Calculated properties

the aqueous cleavage of the Si-O bond of SiF3-OHf(OH)3 (a cluster model of a silicate of Hf) by HF2⁻, 3 further explicit waters, etchant at 1 mol/L, associative path; r²SCAN-D4/SMD//B3LYP-D4 (remark: this method missed its lab check; includes the metal's uptake of water; the metal may hold too few waters; forms with a further bridge, which can be much lower, were left out); Gibbs free energy change for forming the third intermediate (adduct) from the isolated reactants at 25 °C -93.4 kJ mol⁻¹; fourth transition-state free energy with respect to infinitely separated reactants (silicon–oxygen bond cleavage, 25 °C) -40.2 kJ mol⁻¹; G_rel of the product complex (25 °C, reference: infinitely separated reactants) -85.9 kJ mol⁻¹
amorphous In-Ga-Zn-O (In:Ga:Zn = 1:1:4), Zn atom (neighbours O at 1.95, 1.96 and 1.98 Å; nearest metal Zn at 2.72 Å; 1.78 Å from the defect) with the most spin in its sphere at an O vacancy (charge +1; the missing O was bonded to 4 Zn; nearest metals Zn at 1.8 Å, Zn at 2.1 Å, Zn at 3.1 Å, Zn at 3.2 Å and In at 3.4 Å); HSE06 on r²SCAN geometries (remark: not checked against measurements; a learned potential made the glass; it may ionize in a larger cell; the isotropic part lacks core polarization; this form is never the stable one in HSE06); isotropic part of the ⁶⁷Zn hyperfine interaction 295 MHz; ⁶⁷Zn hyperfine tensor eigenvalue closest to zero 284 MHz; principal ⁶⁷Zn hyperfine coupling constant of intermediate magnitude 288 MHz; principal ⁶⁷Zn HFCC (largest in magnitude) 314 MHz
a free-standing (010) film of 6 cation layers cut from antipolar orthorhombic (Pbca) HfO2, indexed on a 10.0 × 5.2 × 5.0 Å cell, with 2 × (O replaced by 2 F) on each face per 50 Å² cell; r²SCAN+rVV10 (remark: not checked against measurements); average bond length of 2-fold coordinated surface F 2.13 Å; average q_Bader of surface F bound to 2 cations -0.74 e; average bond length of 2-fold coordinated surface O 1.95 Å; average q_Bader of surface O bound to 2 cations -1.22 e; average bond length of 3-fold coordinated surface O 2.10 Å; average q_Bader of surface O bound to 3 cations -1.33 e
β-Si3N4(0001) with 6.0 NH2/nm² and 6.0 NH/nm², band of the bend of NH bonded to two Si (the 2nd highest in wavenumber of 3 such; 2 modes per cell) at the reacting site after the step N-H* + Si(nPr)Cl3 → N-Si(nPr)Cl2* + HCl, 1.5 nm² cell; r²SCAN+rVV10 (remark: such values missed their lab check in r2SCAN+rVV10; the product may have lower forms); lowest harmonic normal-mode frequency within the band 1186 1/cm; ν̃_harm of the band's highest-wavenumber component 1216 1/cm; harmonic vibrational frequency for an electric field normal to the surface 1189 1/cm; harmonic frequency for in-plane polarization 1196 1/cm
amorphous InGaZnO4 with 6.9 OH per nm², band of the bend of OH bonded to Ga and In (the higher in wavenumber of 2 such; one mode per cell) at the reacting site before the step O-H* + O-MoO2Cl* → (O)2MoO2* + HCl (earlier: MoO2Cl2 binds at O-H and loses Cl as HCl), 1.2 nm² cell; rev-vdW-DF2 (remark: such values missed their lab check in r2SCAN+rVV10; one small patch, and a learned potential made the glass); harmonic frequency ω 1097 1/cm
N on O's site near the interface of amorphous SiO2 on amorphous InGaZnO4, 6.5 Å into the amorphous InGaZnO4 from interface 1, at a site bonded to 1 Ga + 1 In + 1 Zn; hybrid DFT (HSE06) (remark: one site in one model; includes a wider rearrangement of the stack; a lower state of another sort isn't counted; not converged with the cell's size; an unsure charge correction; this method missed its lab check); U_eff = E(q+1) + E(q−1) − 2E(q) at q = +4 1.27 eV
the reaction Al(iPr-amd)(C2H5)* → Al(C2H5)* + iPr-amd* on Al-terminated Ni2Al3(10-11), iPr-amd: N,N'-diisopropylacetamidinate; rev-vdW-DF2; Al-N bond length in the transition state (breaking bond) 2.73 Å; absolute value of the transition-state imaginary frequency, frozen slab 57 1/cm; net charge on the adsorbate at the saddle point (Bader partitioning) -1.27 e; zero-point energy correction to the forward activation energy 0.00 eV
reaction Ni(acac)2(g) + 3 N2H4(g) → Ni(s) + 6 HCN(g) + 4 CO(g) + 10 H2(g), acac: acetylacetonate; ωB97M(2) with measured sublimation enthalpies (remark: the same calculation in ωB97M-V missed its lab check); enthalpy change of the reaction at 298 K 9.07 eV
orthorhombic (Pca2_1) HfO2(001) ferroelectric capacitor with W(110) electrodes at zero bias, 8 cation planes thick, bcc W strained to fit the film, abrupt single-domain model, polarization counted from cubic fluorite, with 1/2 N added for each outermost cation at its top interface, polarized away from the top interface; PBEsol on r²SCAN+rVV10 geometries (remark: the same calculation in HSE06 missed its lab check); Schottky barrier for electrons ΦBn (P away from the contact) 1.67 eV; EC − EF at the interface that the polarisation points towards 2.05 eV; p-type Schottky barrier with polarisation pointing away from the interface 2.74 eV; hole Schottky barrier height with polarization pointing toward the interface 2.36 eV
OH-terminated α-cristobalite SiO2(101) with 4.9 single Si-OH groups per nm², band of the symmetric C-H stretch of CH3 bonded to N (5 modes per cell) at the reacting site after the step Zr-O-H* + Hf(NMe2)4 → Zr-O-Hf(NMe2)3* + HNMe2 (earlier: ZrCl4 binds at O-H and loses Cl as HCl, then H2O replaces the grafted group's Cl with OH, releasing HCl (three times)), 1.6 nm² cell; rev-vdW-DF2 (remark: not checked against measurements; the product may have lower forms); IIR per cell (E ⊥ surface) 180 km/mol
carbon vacancy near the interface of SiO2 with the two polar faces of 4H-SiC in model 3, 5.8 Å into the 4H-SiC from interface 2, the C face, (000-1), of 4H-SiC against SiO2, at a site bonded to 4 Si; hybrid DFT (HSE06) (remark: one site in one model); integrated spin density in charge state 0 0.00 μB; d(Si–Si), shortest across the vacancy in the 0 charge state 2.61 Å
the aqueous oxidation of the Si-H bond of Si(SiH3)3-H (a cluster model of silicon) by H2O2, 6 further explicit waters, etchant at 1 mol/L, one-step oxidation; LC-ωPBE-D3(BJ)/SMD//B3LYP-D4 (remark: this method missed its lab check; the change with temperature is unreliable); lg(k/s⁻¹) per bond from Eyring theory at 80 °C and c(etchant) = 1 mol/L -13.4
δ-Ni2Si(100), Ni termination, with B in a subsurface interstitial site, axes b < a < c, 1.9 B atoms/nm², most stable site 2.15 to 4.3 Å deep; rev-vdW-DF2 (remark: a host atom moved far off its site; metastable, as a structure with a displaced host atom lies lower); maximum atomic displacement d_max in the host 1.42 Å; deformation energy E_def of the host lattice 1.16 eV
N(CH3)2 on Co/Si-terminated CoSi(100) with 12.8 preadsorbed Si atoms per nm², 1.17 nm² cell; r²SCAN+rVV10//rev-vdW-DF2 (remark: the same calculation in rev-vdW-DF2 missed its lab check on clean surfaces; the slab's lower magnetic state isn't used); formation energy w.r.t. CH4(g) + NH3(g) + H2(g) 0.98 eV; change in adsorption energy relative to the clean surface (positive = weaker binding) 0.08 eV
amorphous In-Ga-Zn-O (In:Ga:Zn = 1:4:1), O atom (of a hydroxyl; neighbours Ga at 1.91 Å (which has 4 O), Ga at 1.93 Å (5 O); H at 0.983 Å; 0.98 Å from the defect) at interstitial H (charge +1; as a hydroxyl; nearest metals Ga at 2.4 Å, Ga at 2.4 Å, Ga at 2.8 Å, Zn at 2.9 Å and Ga at 3.0 Å), 1 eV broadening, energy scale calibrated to ZnO's measured peak; r²SCAN with a full core hole (remark: not checked against measurements; a learned potential made the glass); O K-edge peak absorption cross section (single peak) 1.56 Mb
tantalum disilicide [No. 180], vacancy-mediated Sb diffusion, on Si's site, paired with a vacancy of Si; PBEsol on r²SCAN geometries (remark: not checked against measurements; activation energies built on it missed their lab check); diffusion barrier along [1-10] 1.26 eV; upper limit on the migration energy for diffusion in all three dimensions 1.32 eV; energy of the highest solute–vacancy exchange transition state above the lowest-energy solute–vacancy pair 0.89 eV
gas-phase dissociation CrO2H(NMe2)⁺ (rearranged) → CrO2H + NMe2⁺ (rearranged); ωB97M-V//ωB97X-D3(BJ) (remark: not checked against measurements; unsure, as CCSD(T) disagrees; the double hybrid and the other functionals disagree; spin-contaminated); dissociation energy D_0 2.25 eV
single K atom on freestanding monolayer 1H-MoSe2 with one Mo and its six coordinating Se atoms removed; rev-vdW-DF2 on r²SCAN+rVV10 geometries (remark: the same calculation in r2SCAN+rVV10 missed its lab check; the empty opening is metastable); depth of the deepest binding site below the free-atom energy (positive if bound) 3.38 eV; saddle-point energy for passing through, measured from the free-atom limit -2.54 eV; lowest-energy-site energy with respect to an adatom on the pristine monolayer -2.11 eV; ΔETS for passing through the sheet (ref. adatom on pristine sheet) -1.27 eV
β-Ga2O3 [C2/m], Ca on Ga's site next to a vacancy of Ga, on the Ga site with 4 O neighbours at a mean 1.84 Å and the Ga site with 6 O neighbours at a mean 2.00 Å, net spin 1 μB at charge -1 and 0 μB at charge -2; HISS (remark: one charge is never the lowest (negative U); such values missed their lab check); reorganization energy in charge state -1, from the optimized geometry of charge state -2 1.88 eV; electron–phonon coupling strength (Huang–Rhys factor) in charge state -1, from the geometry of charge state -2 52; effective phonon energy at charge -1, -1/-2 configuration coordinate 33 meV; reorganization energy in charge state -2, from the optimized geometry of charge state -1 1.80 eV; electron–phonon coupling strength (Huang–Rhys factor) in charge state -2, from the geometry of charge state -1 52; effective phonon energy at charge -2, -1/-2 configuration coordinate 31 meV
gas-phase protolysis TaH3Cp2 + CH3C(O)OH → TaH3(CH3C(O)O)Cp + CpH; PW6B95-D3(BJ)//ωB97X-D3(BJ) (remark: the same calculation in ωB97M-V missed its lab check on activation energies; part of the path wasn't followed, so the barrier may be higher); activation enthalpy ΔH‡ at 298 K for the singlet pathway from isolated reactants 154.5 kJ mol⁻¹
Mo at the Σ3 (111)[1-10] symmetric tilt grain boundary of bcc W, one solute atom per 0.70 nm²; RPBE (remark: only its sign in r2SCAN was checked against measurements); Rice-Wang strengthening energy per solute atom (positive = strengthening, negative = embrittling), solute in its most stable site on either fracture surface -0.29 eV
CHOH adsorbed on Mo(110) precovered with 1.1 PhMe per nm², 1.75 nm² cell; rev-vdW-DF2 (remark: this method missed its lab check on clean surfaces; an adsorbed state may be short-lived; the clean surface's cell may differ in width); change in adsorption energy relative to the clean surface (positive = weaker binding) 0.12 eV
one Cs atom on free-standing monolayer 1H-WS2 with two neighbouring S vacancies in the upper face, where it lands from below; r²SCAN+rVV10 (remark: this method missed its lab check); out-of-plane position relative to the sheet center plane -4.42 Å
amorphous gallium zinc oxide with an atomic Ga:Zn ratio of 2:1, O atom (bonded to 1 Ga and 3 Zn; 3.72 Å from the defect) at interstitial H (charge -1; as H on metal; nearest metals Ga at 1.6 Å, Zn at 1.8 Å, Ga at 3.0 Å, Ga at 3.1 Å and Ga at 3.2 Å); DFT (r2SCAN) (remark: such values missed their lab check; a learned potential made the glass; usually not the lowest form at this charge; includes a lasting rearrangement of the glass; the sign means little, as η is near 1); ¹⁷O quadrupolar coupling constant C_Q -3.24 MHz; quadrupole asymmetry parameter η 0.90